Relaxed structures from a DFT study of N on O's site near the interface of amorphous Al2O3 on amorphous InGaZnO4

They can include metastable forms and reference structures, such as a clean host or a free molecule. Learned potentials proposed many of the starting structures, and made any amorphous part.

A periodic cell (Al52Ga20In20O158Zn20), relaxed in r2SCAN:
270
Lattice="11 0 0 0 11 0 0 0 25.6374" pbc="T T T"
O 7.621 9.413 0.153
O 0.296 9.886 0.155
O 9.537 6.327 0.266
In 2.669 3.941 0.463
O 5.8 7.17 0.569
Zn 3.481 0.549 0.709
Zn 6.673 10.857 0.886
In 3.711 7.555 1.049
O 1.468 7.759 1.02
O 5.795 3.169 1.076
Ga 5.772 5.288 1.061
In 9.409 9.107 1.172
O 3.915 5.415 1.253
Zn 10.937 2.992 1.424
In 0.277 6.114 1.44
O 0.053 1.058 1.545
O 9.137 3.811 1.47
O 3.015 2.206 1.645
O 3.341 9.794 1.56
Zn 1.46 9.648 1.816
O 1.047 4.351 2.258
O 5.652 0.289 2.416
O 8.709 10.607 2.448
Ga 5.858 2.141 2.545
O 9.621 7.53 2.64
O 6.499 5.527 2.811
Ga 10.3 0.348 3.059
O 4.358 7.724 3.076
Zn 8.419 6.018 3.257
Zn 8.912 3.07 3.388
O 0.363 9.771 3.425
O 7.404 1.995 3.479
Ga 2.879 2.086 3.472
In 4.226 9.898 3.524
O 1.065 6.718 3.556
O 4.669 2.701 3.875
Zn 5.075 4.747 3.993
Ga 1.406 4.862 4.029
Ga 10.768 8.01 4.019
O 2.834 0.377 4.071
Zn 2.908 7.13 4.246
In 7.366 10.946 4.168
O 9.446 4.655 4.265
O 10.146 1.576 4.393
In 6.018 7.389 4.421
O 1.74 3.032 4.519
O 5.98 9.45 4.546
O 3.261 5.23 4.557
Zn 1.558 10.251 5.03
O 7.903 6.868 5.1
O 2.894 8.848 5.094
O 6.232 4.212 5.519
O 8.793 10.095 5.463
Ga 5.583 2.487 5.607
Zn 0.102 3.055 5.697
O 10.698 8.164 5.801
O 6.565 1 5.871
O 0.88 5.018 5.891
In 8.376 4.871 6.066
O 4.991 6.858 6.183
In 9.732 0.679 6.405
In 2.766 4.136 6.458
O 4.026 2.366 6.623
In 8.688 8.273 6.641
O 0.819 10.839 6.734
O 9.492 2.829 6.826
Zn 0.294 6.583 6.835
In 3.808 8.356 6.955
Zn 2.592 1.001 7.169
O 1.374 2.648 7.258
O 4.108 10.464 7.305
Zn 5.66 5.487 7.431
O 9.427 6.32 7.434
In 6.318 10.878 7.619
O 1.728 7.748 7.652
O 7.033 8.886 7.808
O 7.359 4.506 7.873
Ga 0.786 9.366 7.901
O 8.423 0.499 8.076
O 4.02 4.55 8.08
In 8.044 2.603 8.501
O 6.031 1.899 8.604
Ga 4.373 2.751 8.6
O 10.088 9.08 8.631
In 0.256 3.147 8.946
O 3.261 1.238 9.143
Zn 8.508 5.572 9.065
O 4.157 8.393 9.069
Ga 3.84 10.291 9.215
O 5.918 6.199 9.315
O 1.915 9.838 9.363
O 10.884 1.203 9.63
O 9.402 3.838 9.641
Zn 2.259 7.68 9.625
In 6.287 8.234 9.672
O 5.643 10.454 9.837
In 9.31 10.916 9.921
O 1.788 3.944 10.051
Zn 1.581 0.558 10.173
Ga 9.999 7.926 10.16
Ga 4.703 5.31 10.346
O 8.327 7.107 10.264
O 4.584 3.434 10.424
O 0.515 6.964 10.415
Zn 6.081 1.309 10.551
O 8.029 1.507 10.567
O 3.212 6.433 10.782
Ga 2.929 3.003 11.242
O 9.795 9.409 11.313
In 1.294 5.382 11.619
In 9.175 2.827 11.686
O 2.186 1.413 11.752
O 3.374 9.362 11.846
O 5.455 5.942 12.038
Zn 7.54 6.265 11.959
Ga 4.237 7.526 11.987
O 5.894 8.51 11.968
O 10.951 3.719 12.139
O 5.203 1.249 12.254
Zn 5.011 10.347 12.35
O 8.136 4.517 12.41
O 2.865 4.234 12.578
O 10.134 1.146 12.826
Ga 0.959 1.289 13.101
Ga 9.805 8.924 13.092
O 8.314 7.732 13.222
Ga 2.283 9.114 13.327
Zn 4.388 4.913 13.428
O 0.556 8.249 13.433
O 3.262 7.336 13.514
Ga 5.928 2.042 13.704
O 0.644 5.563 13.697
O 7.782 2.182 13.815
Ga 6.702 8.436 13.753
Al 10.996 3.97 13.885
O 1.506 10.746 13.931
O 5.883 3.847 14.051
Al 7.77 4.046 14.067
O 6.267 10.191 14.054
O 0.999 2.61 14.362
O 9.491 9.914 14.591
Al 0.676 6.962 14.667
In 9.304 1.043 14.803
O 9.49 3.845 14.847
O 7.484 5.554 15.053
O 3.113 9.223 15.109
O 5.752 7.591 15.211
Al 3.669 7.498 15.316
O 5.322 1.434 15.388
O 4.142 5.683 15.354
O 10.23 7.208 15.622
Al 1.937 10.419 15.658
Al 6.197 10.914 15.655
Al 5.841 5.643 15.82
O 1.998 6.761 15.774
O 3.07 3.382 15.859
Al 8.672 6.455 16.046
Al 9.831 8.947 16.046
Al 1.396 2.515 16.118
Al 2.5 5.041 16.108
O 7.835 0.265 16.234
O 2.229 0.981 16.312
Al 4.592 2.73 16.425
O 0.706 4.249 16.432
O 8.2 8.205 16.362
O 0.462 9.641 16.383
O 10.538 1.859 16.458
Al 9.851 3.563 16.685
O 5.743 4.065 16.798
O 5.549 9.739 16.785
Al 6.513 8.186 16.906
O 8.079 2.769 17.208
O 8.935 5.118 17.209
O 3.997 7.664 17.274
O 6.649 6.354 17.37
Al 7.299 4.282 17.608
O 2.719 10.133 17.698
Al 7.903 1.123 17.772
Al 4.201 9.311 17.819
O 4.273 1.873 17.925
O 2.618 5.205 17.876
O 1.536 2.508 18.12
Al 0.98 9.541 18.09
Al 2.615 1.004 18.152
Al 2.773 6.874 18.306
Al 1.143 4.299 18.473
O 10.268 3.455 18.557
O 1.384 7.903 18.553
O 10.19 9.043 18.566
O 6.488 0.498 18.658
Al 10.887 1.767 18.694
O 6.771 8.471 18.693
O 9.321 0.784 18.763
O 0.854 0.162 18.854
O 0.106 5.701 18.904
Al 7.224 6.762 19.116
O 7.483 4.66 19.331
Al 9.462 4.994 19.263
Al 10.701 7.39 19.269
Al 5.079 1.426 19.446
O 8.945 6.784 19.373
O 4.581 9.318 19.6
Al 9.497 10.267 19.642
Al 6.406 9.926 19.764
O 3.353 0.786 19.902
O 3.519 6.736 19.909
O 1.891 4.234 20.259
O 5.98 6.342 20.319
O 5.949 2.744 20.387
O 0.442 1.875 20.502
O 8.009 10.146 20.502
Al 0.981 0.162 20.73
Al 6.136 4.573 20.702
Al 4.886 7.728 20.678
O 2.035 9.692 20.824
O 5.592 0.276 20.91
O 9.738 4.692 21.04
Al 2.996 5.427 20.962
O 0.134 7.425 20.988
Al 3.739 10.335 20.977
O 10.449 10.332 21.078
Al 1.358 3.007 21.418
O 6.248 8.71 21.413
O 4.4 4.497 21.567
Al 6.536 1.623 21.692
Al 1.683 8.116 21.728
Al 0.181 5.729 21.801
O 3.692 8.337 21.934
O 1.966 6.304 22.082
Al 7.636 9.499 22.092
O 8.22 2.137 22.163
O 7.149 4.697 22.233
Al 8.758 3.885 22.257
O 2.733 2.376 22.411
O 1.028 0.358 22.557
O 0.64 4.042 22.599
Al 4.164 3.291 22.847
Al 10.641 10.156 22.844
O 3.864 10.882 22.79
O 9.117 9.006 22.928
O 5.593 2.228 23.087
O 7.101 10.998 23.074
Al 2.475 0.843 23.305
O 10.302 6.058 23.281
O 0.781 8.764 23.285
O 5.049 6.404 23.476
Al 4.232 7.904 23.539
Al 6.593 5.705 23.592
Al 8.403 1.191 23.704
Al 9.353 7.41 23.672
Al 5.371 10.789 23.715
O 9.274 3.801 23.977
O 7.622 7.116 23.958
O 9.923 0.394 24.092
O 5.476 9.076 24.15
Al 0.045 4.24 24.23
O 4.098 3.396 24.613
O 2.984 8.127 24.721
O 2.097 0.647 24.977
Al 5.671 2.493 25.01
Al 1.255 8.486 24.981
O 7.531 1.968 25.053
O 6.752 4.697 25.073
Al 6.665 8.139 25.075
O 0.346 2.655 25.153
O 5.219 0.695 25.253
O 1.136 5.15 25.309
O 10.004 7.654 25.344
Al 0.324 0.816 25.369
Ga 8.262 3.661 25.538

A periodic cell (Al104Ga40In40NO315Zn40, charge +5), relaxed in HSE06:
540
Lattice="11 11 0 -11 11 0 0 0 25.6374" pbc="T T T"
O 7.487 9.521 0.212
O 0.334 9.845 0.233
O -0.104 20.748 0.165
Ga -2.58 3.694 0.255
O -3.374 9.242 0.434
In 2.703 3.963 0.53
In 2.694 14.915 0.488
O -5.288 7.145 0.643
Zn 6.68 11.201 0.61
O 5.785 7.3 0.731
Zn 3.552 11.517 0.711
Zn -7.349 11.421 0.827
O 1.403 18.89 0.848
O -1.98 5.289 1.012
In -7.351 7.602 1.029
O 1.463 7.602 1.039
In -1.445 8.931 1.032
In 0.021 6.017 1.087
In 3.657 7.543 1.094
O -5.144 14.151 1.053
Ga 5.674 16.294 1.136
Ga -5.215 16.39 1.12
In -1.805 20.093 1.217
O 3.942 5.422 1.302
O 5.749 14.28 1.255
O 3.79 16.472 1.299
Zn -0.065 13.94 1.439
In 0.441 17.176 1.367
O -1.75 2.633 1.549
O -1.89 14.718 1.51
Zn 0.175 2.737 1.583
O -7.779 9.699 1.631
O 3.364 9.724 1.572
O 0.02 12.018 1.56
O -8.003 13.139 1.606
O 2.936 13.188 1.647
O 0.39 0.727 1.692
Zn 1.512 9.5 1.817
Zn -9.664 9.727 1.834
Zn -4.065 10.165 1.956
O -5.648 11.254 2.11
O 1.006 4.388 2.162
O 5.523 11.346 2.177
O 0.936 15.375 2.263
Ga -5.139 12.989 2.429
O -1.221 7.4 2.497
O -1.275 18.339 2.46
O -2.143 10.297 2.626
Ga 5.817 13.086 2.609
O 8.806 10.44 2.737
O -4.59 5.591 2.897
Zn -2.515 5.726 2.855
O -4.485 16.555 2.858
O -6.592 7.742 3.086
O 4.41 7.71 3.127
Ga -0.602 11.232 3.063
Ga 10.384 11.254 3.177
Zn -2.546 16.894 3.259
O 0.462 9.685 3.449
In 4.364 9.903 3.447
O -3.619 12.723 3.382
Ga -8.05 12.986 3.441
Zn -2.152 13.914 3.369
Zn -2.111 2.813 3.453
In -6.718 9.864 3.521
Ga 2.881 13 3.466
O 1.172 17.687 3.493
O 0.399 20.642 3.534
O 1.213 6.675 3.664
O 7.216 12.925 3.77
O -6.261 13.589 3.821
Ga 1.44 4.822 3.939
Ga -0.155 7.874 3.932
O -4.616 9.507 3.898
O 4.623 13.651 3.927
Ga -0.189 18.878 3.941
Zn -5.886 15.651 3.998
Ga 1.371 15.791 4.03
O -8.089 11.309 4.141
O 2.91 11.294 4.07
Zn 5.042 15.691 4.063
O -1.767 4.528 4.217
Zn 2.998 7.082 4.322
In -4.832 7.406 4.259
O -0.996 12.479 4.323
O -1.684 15.498 4.32
Zn 3.018 18.058 4.272
O -0.86 1.515 4.425
O 1.75 2.961 4.369
In 6.076 7.418 4.386
O 6.154 9.48 4.403
O 1.672 13.928 4.45
In -3.184 11.023 4.548
In 7.592 10.952 4.488
O 3.31 5.13 4.556
O 3.212 16.143 4.577
Zn -9.364 10.101 5.04
Zn 1.664 10.099 5.014
O -3.042 17.896 5.034
O -3.028 6.983 5.105
O -7.949 8.787 5.133
O 3.082 8.806 5.172
O -4.698 15.064 5.457
Zn 0.118 2.789 5.639
Ga -5.376 13.356 5.562
Ga 5.669 13.38 5.59
Zn 0.045 13.683 5.634
O 6.182 15.164 5.567
O -0.254 8.059 5.712
O -0.318 18.971 5.706
O 0.841 4.828 5.804
In -2.731 5.028 5.942
O 8.938 10.151 5.865
O 0.825 15.865 5.861
O -5.881 6.843 6.04
O -2.011 10.177 5.963
O -4.404 11.894 5.99
In -2.729 15.944 6.031
O 6.656 11.954 6.114
O 5.14 6.798 6.168
In 2.753 3.977 6.335
In 2.717 14.944 6.379
O -6.928 13.252 6.548
O 4.079 13.25 6.593
Zn 0.352 6.46 6.685
In -2.196 8.209 6.721
In -2.224 19.221 6.73
O -10.017 10.648 6.781
O 1.031 10.65 6.782
Zn 0.309 17.458 6.779
In -7.053 8.235 6.973
In 3.978 8.279 6.989
O -1.27 2.505 7.129
Zn 2.746 11.838 7.142
Zn -8.272 11.851 7.107
O -1.311 13.469 7.132
O 1.463 2.486 7.173
In 9.946 11.407 7.162
O 1.414 13.467 7.198
O -6.768 10.329 7.337
In -0.99 11.355 7.32
O -1.513 6.246 7.367
O 4.252 10.351 7.394
Zn 5.634 16.361 7.364
O -1.588 17.233 7.4
Zn -5.375 16.405 7.492
O 1.871 7.543 7.595
O 1.836 18.572 7.599
O -3.537 4.461 7.779
O -3.959 8.795 7.795
O 7.045 8.78 7.835
In -4.599 10.819 7.797
In 6.406 10.821 7.831
O -3.605 15.435 7.836
O 3.975 4.446 7.944
Ga 0.965 9.133 7.867
Ga 0.932 20.168 7.911
O 3.963 15.466 7.957
O -0.777 8.938 8.458
In 8.038 13.584 8.544
Ga -6.66 13.696 8.538
O -0.802 19.886 8.46
O -2.66 11.374 8.591
O 8.371 11.385 8.554
O -4.985 12.889 8.617
In -2.975 13.564 8.584
Ga 4.348 13.7 8.553
O 6.028 12.922 8.674
In 0.234 3.045 8.786
In 0.216 14.053 8.809
Zn -2.412 5.543 9.002
O -6.775 8.273 9.07
O 4.243 8.278 9.097
O -7.698 12.134 9.075
O 3.296 12.143 9.114
Zn -2.477 16.538 9.059
Ga -7.111 10.164 9.238
O -0.111 0.982 9.305
O -5.097 6.076 9.264
Ga 3.896 10.169 9.284
O -0.132 11.98 9.332
O 5.926 6.068 9.369
O -9.007 9.7 9.37
O 1.996 9.694 9.357
O -1.537 3.844 9.634
Zn 2.289 7.521 9.594
In -4.675 8.108 9.634
Zn 2.266 18.521 9.601
In 6.326 8.126 9.69
O -1.559 14.838 9.655
O -5.351 10.402 9.9
O 5.666 10.41 9.94
O 1.642 3.907 10.005
Zn -9.391 11.5 10.002
Zn 1.603 11.481 10.018
O 1.614 14.916 10.03
Ga -0.995 7.977 10.082
Ga -1.009 18.965 10.098
O -2.666 7.11 10.186
O -2.674 18.105 10.234
O 0.481 6.954 10.383
O -6.515 14.394 10.371
O 4.461 14.419 10.375
Ga 4.697 16.274 10.37
O 0.465 17.94 10.4
Ga 4.71 5.251 10.459
In 9.334 11.266 10.536
In -1.701 11.25 10.57
Zn -5.026 12.376 10.562
Zn 6.008 12.403 10.592
O -3.108 12.812 10.719
O 7.93 12.809 10.706
O 3.209 6.373 10.818
O 3.192 17.365 10.802
Ga 2.817 3.013 11.181
Ga 2.813 14.02 11.19
O -1.256 9.378 11.299
O -1.259 20.39 11.293
In 1.203 5.36 11.608
O -8.913 12.397 11.595
O 2.064 12.411 11.605
In 1.179 16.345 11.637
In -1.851 3.132 11.703
In -1.87 14.104 11.739
O -7.575 9.325 11.822
O 3.428 9.346 11.826
O -5.588 5.907 12.031
Zn -3.489 6.405 11.97
Ga -6.767 7.49 11.99
Ga 4.229 7.498 12.014
O -5.067 8.43 11.986
O 5.93 8.424 11.994
Zn -3.502 17.392 12.009
O 5.412 5.903 12.103
O -0.035 3.714 12.278
Zn -5.94 10.305 12.326
Zn 5.057 10.33 12.327
O -5.803 12.213 12.284
O 5.183 12.245 12.291
O -0.044 14.666 12.326
O -0.931 12.024 12.448
O -0.925 1.05 12.48
O 2.815 4.209 12.54
O -2.918 4.683 12.467
O -2.897 15.682 12.51
O 2.776 15.19 12.581
Ga 0.881 1.246 12.946
Ga 0.861 12.247 12.95
Ga -1.185 8.945 13.109
Ga -1.196 19.939 13.094
O -2.682 7.797 13.26
Ga -8.706 9.111 13.28
Ga 2.307 9.138 13.302
O -2.693 18.794 13.277
O 0.558 8.308 13.416
Zn 4.321 15.872 13.435
O 0.544 19.284 13.397
Zn 4.329 4.835 13.479
O 3.242 7.386 13.532
O 3.239 18.344 13.509
O 0.607 5.644 13.635
O 0.546 16.624 13.65
Ga -5.023 13.008 13.695
Ga 5.939 13.052 13.71
Ga -4.303 8.458 13.806
Ga 6.686 8.465 13.816
O -9.509 10.744 13.824
O 1.525 10.775 13.845
O -3.159 13.215 13.775
O 7.8 13.231 13.779
Al 0.076 4.026 14.074
Al -3.27 4.109 14.093
O -4.707 10.213 14.078
O 6.247 10.212 14.076
O -5.125 14.804 14.059
O 5.86 14.854 14.052
Al 0.02 15.008 14.118
Al -3.285 15.097 14.124
O 0.843 2.422 14.307
O 0.644 13.323 14.397
Al 0.666 7.015 14.641
O -1.471 10.037 14.566
O 9.505 10.016 14.552
Al 0.642 18.008 14.633
O -1.567 3.862 14.833
In -1.652 12.149 14.812
In 9.289 12.127 14.775
O -1.613 14.855 14.912
O -3.551 5.606 15.081
O -7.924 9.245 15.08
O 3.091 9.268 15.111
O -3.563 16.599 15.118
O -5.279 7.618 15.233
O 4.113 5.717 15.345
Al -7.383 7.519 15.31
Al 3.618 7.537 15.335
O 5.737 7.627 15.263
O -5.638 12.461 15.385
O 5.315 12.476 15.39
O 4.091 16.704 15.366
O -0.791 7.298 15.578
Al -9.109 10.453 15.559
Al 1.91 10.477 15.591
O -0.802 18.29 15.587
Al -4.771 10.951 15.679
Al 6.174 10.955 15.676
O 3.072 3.399 15.762
Al -5.201 5.716 15.832
O 1.966 6.793 15.769
O 3.017 14.403 15.806
O 1.948 17.79 15.754
Al -5.206 16.739 15.868
Al 1.401 2.518 16.028
O 0.689 4.267 15.982
Al -2.338 6.533 16.023
Al -1.172 9.03 16.029
O 0.645 15.264 15.979
Al -2.344 17.531 16.038
Al -1.196 20.027 16.016
Al 2.447 5.052 16.06
Al 1.346 13.52 16.096
Al 2.398 16.053 16.068
O -3.14 11.386 16.24
O 7.821 11.351 16.205
O -2.816 8.29 16.326
O -8.777 11.982 16.264
O 2.197 12.013 16.303
O 0.447 20.684 16.34
O 8.179 8.276 16.361
O 0.458 9.713 16.356
Al -6.389 13.792 16.363
Al 4.576 13.8 16.39
O -0.488 1.903 16.459
Al -1.181 3.619 16.64
O -0.51 12.934 16.616
Al -1.2 14.652 16.714
O -5.443 9.773 16.798
O 5.538 9.777 16.815
O -5.27 15.141 16.805
O 5.717 15.139 16.797
Al -4.479 8.228 16.926
Al 6.506 8.242 16.946
O -2.032 5.207 17.186
O 8.075 13.881 17.195
O -7.07 7.693 17.262
O 3.956 7.69 17.285
O -2.912 13.91 17.319
O -2.026 16.25 17.255
O -4.346 6.41 17.374
O -4.356 17.406 17.426
Al -3.713 4.397 17.589
Al -3.728 15.434 17.629
O -8.292 10.159 17.721
O 2.722 10.209 17.724
Al 7.886 12.229 17.734
O 2.522 5.208 17.832
Al -6.814 9.339 17.801
Al 4.167 9.341 17.824
Al -3.087 12.23 17.788
O -6.723 12.936 17.861
O 4.262 12.976 17.903
O 2.324 16.25 17.857
O 1.552 2.594 17.998
Al 0.959 20.588 18.04
Al 0.981 9.616 18.062
Al -8.377 12.059 18.08
Al 2.623 12.078 18.129
O 1.529 13.605 18.069
Al 2.715 6.883 18.297
Al 2.698 17.901 18.267
O -0.64 3.562 18.451
O -0.81 9.124 18.545
O -0.615 14.653 18.54
O 1.282 18.902 18.528
O -0.842 20.135 18.545
Al -0.107 1.83 18.567
O 1.379 7.981 18.552
O 6.472 11.604 18.614
Al -0.125 12.818 18.614
Al 1.2 4.297 18.67
O -4.245 8.508 18.71
O 6.751 8.521 18.729
O -4.507 11.592 18.652
O 9.313 11.901 18.707
O -10.152 11.221 18.779
O 0.844 11.226 18.836
O -1.698 11.879 18.812
Al 1.172 15.265 18.801
O 0.192 5.761 18.967
Al -3.75 6.794 19.128
Al -1.5 5.073 19.186
Al -3.782 17.829 19.174
O -3.495 4.781 19.309
O -2.015 6.857 19.316
Al -0.279 7.469 19.276
Al -0.34 18.513 19.332
Al -5.913 12.555 19.392
Al 5.103 12.574 19.427
O -3.544 15.791 19.371
Al -1.596 16.02 19.38
O -2.03 17.831 19.435
O -6.425 9.394 19.59
O 4.559 9.402 19.614
Al -1.514 10.328 19.638
Al 9.488 10.405 19.593
O 0.172 16.727 19.622
Al -4.598 9.998 19.746
Al 6.378 10.038 19.735
O 3.514 17.745 19.835
O 3.496 6.751 19.898
O -7.658 11.935 19.85
O 3.339 11.95 19.876
O 2.005 4.203 20.345
O -5.005 6.41 20.338
O 0.53 1.973 20.372
O 5.987 6.451 20.413
O 7.994 10.245 20.431
O -5.098 13.878 20.411
O 5.995 13.865 20.39
O 2.056 15.117 20.371
O -3.003 10.169 20.503
O 0.461 12.937 20.451
Al -6.115 7.782 20.63
Al -9.975 11.268 20.637
Al 4.86 7.83 20.689
Al 0.961 11.202 20.711
O -8.879 9.816 20.81
Al -4.885 15.689 20.794
Al 6.214 15.662 20.763
O -1.194 4.695 20.904
O 2.094 9.78 20.863
Al -7.203 10.531 20.888
Al 3.757 10.545 20.907
O -5.432 11.389 20.868
O 5.589 11.419 20.865
Al 2.976 5.515 21.04
O 0.115 7.51 21.008
O 10.429 10.593 21.026
Al 3.031 16.476 20.976
O 0.074 19.005 20.977
O -0.555 10.356 21.072
O -1.392 15.46 21.064
O -4.826 8.8 21.432
O 6.195 8.88 21.449
Al 1.381 2.971 21.476
Al 1.414 13.905 21.503
O 4.424 15.592 21.643
Al 0.117 16.49 21.616
Al 1.821 19.2 21.583
Al 1.688 8.162 21.746
Al -4.524 12.715 21.701
Al 6.639 12.751 21.699
O 4.407 4.689 21.754
Al 0.072 5.774 21.753
O 1.769 17.361 21.845
O -7.342 8.171 21.933
O 3.646 8.162 21.99
O 1.821 6.273 22.116
Al -3.383 9.505 22.088
Al 7.584 9.748 22.062
O -2.837 13.119 22.231
O 8.273 13.398 22.184
O -3.775 4.831 22.292
Al -2.06 4.2 22.373
Al -2.314 14.833 22.366
O -3.855 15.788 22.352
O -9.957 11.537 22.485
O 0.972 11.477 22.542
Al -0.746 18.938 22.523
O 0.472 3.923 22.604
O -8.268 13.394 22.59
O 2.75 13.399 22.557
O 0.606 15.003 22.603
O -7.135 10.827 22.718
O 3.848 10.927 22.718
O 9.096 9.218 22.812
Al -0.374 10.156 22.832
Al -0.435 21.522 22.783
O -1.924 8.964 22.934
Al -6.852 14.374 22.919
Al 4.183 14.354 22.89
O -0.868 17.301 22.862
O -1.195 5.875 23.037
O 7.118 11.243 22.99
O -3.954 10.969 23.095
O 5.583 13.269 23.071
O -5.42 13.354 23.076
O 0.836 8.846 23.259
Al 2.449 11.804 23.334
O 0.658 19.894 23.253
Al -8.508 11.741 23.372
Al -6.71 7.899 23.54
O -5.904 6.412 23.604
Al 4.263 8.211 23.595
Al 5.375 11.172 23.624
Al -4.377 5.687 23.719
Al -1.673 7.376 23.735
Al -5.663 10.743 23.727
Al -2.664 12.103 23.737
Al -4.225 16.786 23.739
O 5.636 7.057 23.765
Al 8.541 12.669 23.795
O -1.12 11.322 24.128
O 9.921 11.574 24.113
O -1.709 14.855 24.051
O -1.631 3.463 24.182
O -3.351 7.07 24.207
O -5.491 9.065 24.213
O 5.378 9.461 24.249
Al 0.182 3.711 24.29
Al 0.086 14.966 24.263
O -3.027 18.185 24.519
O 4.134 14.569 24.642
O 2.957 8.051 24.732
O -7.984 8.211 24.664
O -6.844 14.586 24.663
O -9.09 10.893 24.884
Al 1.437 19.983 24.913
Al 1.14 8.345 24.968
O 2.105 11.542 24.997
O -6.13 11.813 25.026
O -3.544 12.995 24.99
Al -5.402 13.448 24.999
O -4.293 4.538 25.107
Al 6.423 8.31 25.106
Al 5.743 13.759 25.088
O 0.705 2.315 25.243
O 1.051 4.921 25.211
O -0.632 7.58 25.161
Al -4.365 8.116 25.196
O 5.121 11.977 25.196
O 7.472 12.99 25.198
O 0.356 13.5 25.172
O -4.115 15.891 25.241
O 1.044 16.028 25.311
Al 0.344 11.692 25.415
N -2.088 18.169 25.393
Al 0.263 0.58 25.467
O -1.504 17.142 25.548
Ga -2.796 14.577 25.6
